Calculated properties

Task: estimate the PBEsol, on the structure from r2SCAN+D4 result for BiPSeS$_3$ (P-1).
Answer: electronic permittivity in PBEsol 7.7